Simulation summary

Crystal	Case	Theory	Remark	Result
AlCl3 adsorbed on hydroxylated m-ZrO2(-111), 4.5 bridging OH nm⁻²	adsorbed without dissociation, 0.75/nm²	rev-vdW-DF2//r2SCAN+rVV10	not checked against measurements; a bond of the surface opens	binding energy relative to ½ Al2Cl6 (negative = more stable than ½ Al2Cl6) -2.64 eV
gaseous GeBr2	name: dibromogermylene	B2GP-PLYP-D3(BJ)//ωB97X-D3(BJ)	-	VIE 9.83 eV
(benzene)(1,3-cyclohexadiene)ruthenium adsorbed on Si(100)-(2×1), with one Cl on each dimer atom	adsorbed without dissociation, 0.85/nm²	r2SCAN+rVV10	the gap nearly closes, so it's sensitive to the cell and method	nearest nonbonded approach of adsorbate Ru to surface Cl 3.93 Å; largest Ru-C bond length change upon adsorption 0.035 Å; maximum change in C–C bond length upon adsorption -0.013 Å
the reaction OCHC(O)O* + O* → OC(O)CO* + OH* on Cu(111)	-	harmonic transition-state theory on optB88-vdW//rev-vdW-DF2	the same calculation in rev-vdW-DF2 missed its lab check on barriers	log10(k_f/s⁻¹) at 200 °C, per site at unit coverages 6.4; log10(k_f/s⁻¹) at 300 °C, per site at unit coverages 7.6; log10(k_f/s⁻¹) at 400 °C, per site at unit coverages 8.3; log₁₀(k_−1/s⁻¹), reverse step, per site with θ = 1 for each reacting adsorbate, T = 300 °C 8.4